First-principles data

compound & symmetry & case & method & Fermi contact hyperfine field at Fe [T] \\
\hline
NbFeAl & Amm2 & element: Fe & r2SCAN, contact part & 10.0 \\
ThFe₂SiC & Cmcm & element: Fe & r2SCAN, contact part & 3.4 \\